{"compound": "Pt3TeS4Se", "system": "atomically thin sheet", "method": "HISS", "remark": "doubtful", "E_vac − E_VBM [eV]": 6.2}
{"compound": "Rb2KRhCl6", "space_group": "P-3m1", "system": "(10-10) surface, 12.1 Å film", "method": "r2SCAN", "E_vac − E_VBM [eV]": 5.5}